[r2SCAN] Al (space group Fm-3m), Hf migration by the vacancy mechanism, on Al's site, paired with a vacancy of Al: magnetic moment of Hf (at the transition state) = 0 μB, relaxation volume (at the transition state) = 1.8 Å³, shortest Hf-Al distance (at the transition state) = 2.71 Å